Calculated properties

At the RPBE//rev-vdW-DF2 level, the dissociation of adsorbed Ta(CH3)2NCl2 to adsorbed Ta(CH3)NCl2 and CH3 on N-terminated ε-TaN(10-11) shows a reaction barrier measured from the adsorbed reactant of 0.34 eV.